First-principles data

flake-C13 adsorbed on Rh(111), flake-C13: three fused rings of six bare carbon atoms, around one that they share by r²SCAN+rVV10//rev-vdW-DF2 (remark: the same calculation in rev-vdW-DF2 missed its lab check; the slab's lower magnetic state isn't used) -> ΔE_form (ref. CH4(g) and H2(g)) 22.83 eV
low-density amorphous InGaZnO4 (4.75 g/cm³) containing one interstitial N2 molecule, site adjoining a void, optimized at q = 0 to molecular N2, one N with no M–N bond, the other with a 2.30 Å bond to Zn, εF at the CBM, chemical potential from N2 gas by HSE06 (relaxed in HSE06) (remark: a learned potential made the glass; not checked against measurements; without dispersion; one site in one model) -> charged-state formation energy (q = 0) -0.15 eV